Within DFT-PBEsol, TiP-type ZrP is found to have a PBEsol (∂P/∂T)_V at 300 K of 3.04 MPa/K and a magnitude of the PBEsol isochoric thermal pressure coefficient γV at 300 K of 3.04 MPa/K.
LiPrBr2 (space group P63/mmc) was studied in DFT-PBEsol, where its PBEsol (∂P/∂T)_V at 300 K equals 3.46 MPa/K and its adiabatic temperature rise per unit pressure at 300 K (PBEsol) equals 15.1 K/GPa.
Within DFT-PBEsol, LaAg(CO3)2 (space group R3) is found to have a PBEsol (∂P/∂T)_V at 300 K of 2.88 MPa/K.
Within DFT-PBEsol, RhTe2 (space group Pnnm) is found to have a PBEsol (∂P/∂T)_V at 300 K of 2.23 MPa/K and a PBEsol magnitude of the mean linear thermal expansivity at T = 300 K of 7.0 ppm/°C.
Within DFT-PBEsol, NbWB2 (space group Amm2) is found to have a PBEsol (∂P/∂T)_V at 300 K of 4.87 MPa/K and a PBEsol magnitude of the mean linear thermal expansivity at T = 300 K of 5.2 ppm/°C.
Ni3HgN (space group Pm-3m) was studied in DFT-PBEsol, where its PBEsol (∂P/∂T)_V at 300 K equals 6.94 MPa/K.
Within DFT-PBEsol, LaRhGeSi (space group Cmcm) is found to have a PBEsol (∂P/∂T)_V at 300 K of 3.04 MPa/K.
Within DFT-PBEsol, Zr2PN (space group P63/mmc) is found to have a PBEsol (∂P/∂T)_V at 300 K of 3.77 MPa/K.
CaAgP (space group P-62m) was studied in DFT-PBEsol, where its PBEsol (∂P/∂T)_V at 300 K equals 3.89 MPa/K.
K2LaBrF4 (space group P4/mmm) was studied in DFT-PBEsol, where its PBEsol (∂P/∂T)_V at 300 K equals 2.79 MPa/K.
Within DFT-PBEsol, SrAg2Si2 (space group I4/mmm) is found to have a PBEsol (∂P/∂T)_V at 300 K of 3.74 MPa/K.
Er2AlSi2 (space group Immm) was studied in DFT-PBEsol, where its PBEsol (∂P/∂T)_V at 300 K equals 3.00 MPa/K.
YbCdGe (space group P-62m) was studied in DFT-PBEsol, where its PBEsol (∂P/∂T)_V at 300 K equals 3.28 MPa/K.
Within DFT-PBEsol, LaBC5 (space group Amm2) is found to have a PBEsol (∂P/∂T)_V at 300 K of 2.18 MPa/K.
Within DFT-PBEsol, AcPt (space group Pnma) is found to have a PBEsol (∂P/∂T)_V at 300 K of 2.85 MPa/K and a magnitude of the PBEsol isochoric thermal pressure coefficient γV at 300 K of 2.85 MPa/K.